Simulation summary

Task: estimate the r2SCAN result for Zn replacing Cu in Rh2CuSi (space group Fm-3m, cubic) (site fraction 1/8).
Answer: substitution energy -0.73 eV

Task: estimate the r2SCAN result for Zn substituting for Al in AgAlGeO4 (space group I-4) (1 in 5).
Answer: substitution energy 5.89 eV

Q: What does PBEsol give for Ga replacing Si (site 5 of 5) in Si5GeSn4 (space group C2, monoclinic) (site fraction 1/15)?
A: The substitution energy is -0.04 eV.

Task: estimate the SevenNet-0+D3(BJ) (machine-learned potential) result for N replacing As (next to 4 In) in In3Ga2As2Sb3 (space group R3m, rhombohedral) (site fraction 1/8).
Answer: substitution energy 1.51 eV

Q: What does HSE06+D3(BJ) give for Cd substituting for In (site 1 of 4) in In4Ga4Se7Te (space group P1) (1 in 8) (remark: doubtful: it includes the strain energy of another functional's geometry)?
A: The substitution energy is 0.99 eV.

Task: estimate the WC result for Sn replacing Sb in Ba2ScSbO6 (space group Fm-3m, cubic) (site fraction 1/4) (remark: doubtful: it includes the strain energy of another functional's geometry).
Answer: substitution energy 0.96 eV

Task: estimate the HSE06 result for O replacing N in Ba3FeN3 (space group P6_3/m, hexagonal) (site fraction 1/12) (remark: doubtful: it includes the strain energy of another functional's geometry).
Answer: substitution energy -2.96 eV

Q: What does LDA give for As replacing Se (site 4 of 8) in Cu4Ga3AlSe8 (space group P1, triclinic) (site fraction 1/16) (remark: doubtful: it includes the strain energy of another functional's geometry)?
A: The substitution energy is 1.20 eV.

Q: What does LDA give for Pb replacing In in InGaS3 (space group P6_1, hexagonal) (site fraction 1/6) (remark: doubtful: it includes the strain energy of another functional's geometry)?
A: The substitution energy is 1.36 eV.

Task: estimate the MACE-MPA-0 (machine-learned potential) result for C replacing O in reidite (ZrSiO4) (site fraction 1/16).
Answer: substitution energy 7.60 eV

Task: estimate the r2SCAN+SOC result for Sr substituting for Nb in beta-Nb2C (space group P-31m) (1 in 18).
Answer: substitution energy 4.80 eV

Q: What does MACE-MPA-0 (machine-learned potential) give for Nb replacing Zr in ZrAgCu (space group P-6m2, hexagonal) (site fraction 1/12)?
A: The substitution energy is 0.94 eV.

Q: What does MACE-MPA-0 (machine-learned potential) give for Cd replacing Ga in Ga2Ti2O7 (space group P2_1/c, monoclinic) (site fraction 1/8)?
A: The substitution energy is 2.50 eV.

Task: estimate the PBEsol result for Zn replacing Al (site 2 of 7) in Hf5Al11 (space group P4mm, tetragonal) (site fraction 1/22).
Answer: substitution energy 0.07 eV

Task: estimate the r2SCAN+SOC result for Sb replacing Sn (site 4 of 5) in Sn7Ge2Si7 (space group P2, monoclinic) (site fraction 1/14) (remark: doubtful: it includes the strain energy of another functional's geometry).
Answer: substitution energy 0.68 eV

Task: estimate the MACE-MPA-0 (machine-learned potential) result for Ag replacing Pd (site 4 of 4) in Zr2Pd9Zn (space group P4/mmm, tetragonal) (site fraction 1/36).
Answer: substitution energy 0.64 eV

Q: What does SCAN+rVV10 give for Ga replacing Si (site 5 of 5) in triclinic CaSi2O5 (site fraction 1/8) (remark: doubtful: it includes the strain energy of another functional's geometry)?
A: The substitution energy is 5.27 eV.

Q: What does MS0 give for Ba replacing Cs (site 2 of 3) in Cs3KS2 (space group P-4m2, tetragonal) (site fraction 1/12) (remark: doubtful: it includes the strain energy of another functional's geometry)?
A: The substitution energy is 0.24 eV.

Task: estimate the SevenNet-l3i5 (machine-learned potential) result for Ca substituting for Cu in wurtzite-stannite Cu2ZnGeS4 (space group Pmn21) (1 in 8).
Answer: substitution energy -2.51 eV

Q: What does LDA give for Sb substituting for Zn in Hg3ZnS4 (space group P-43m) (1 in 4)?
A: The substitution energy is 2.77 eV.

Q: What does PBEsol give for Mg at a substitutional site in Rh (space group Fm-3m, cubic) (site fraction 1/27)?
A: The substitution energy is -0.49 eV.

Q: What does r2SCAN give for La substituting for Ba in BaCuAs (space group P213) (1 in 16)?
A: The substitution energy is 0.40 eV.

Task: estimate the rVV10 result for Mo replacing Ta in 2H-TaS2 (space group P6_3/mmc, hexagonal) (site fraction 1/8).
Answer: substitution energy 0.60 eV

Task: estimate the HSE06 result for Sn substituting for Al (12-fold site) in Ir5Al6 (space group C2/m) (1 in 18) (remark: doubtful: it includes the strain energy of another functional's geometry).
Answer: substitution energy 1.83 eV